Calculated properties

VASP (PBE, k-mesh) predicts that OV⁰ in 3C-SiC at (0, −2, 0)% strain has a no-phonon line energy of 1.101 eV, a total Huang–Rhys factor S of 1.47, a radiative decay time of 64.4 ns and a Stark dipole moment along z of -1.12 D.
ΔSCF r2SCAN predicts that a charge-neutral OV centre with a single back-site carbon in 3C-SiC under an applied strain of (+2, +2, −2)% has a no-phonon line energy of 0.8766 eV.